Computed values

compound  space group  system  method  field gradient Vzz at Li [10²¹ V/m²]  asymmetry η of the gradient at Li  quadrupole coupling of ⁷Li [MHz]  quadrupole resonance frequency of ⁷Li [MHz]
trigonal LiLaMo3O8  P3m1, no. 156  element: Li  DFT-LDA  -0.243  0.00  0.235  0.118
LiYMo3O8  P3m1  element: Li  DFT-LDA  -0.199  0.00  0.193  0.096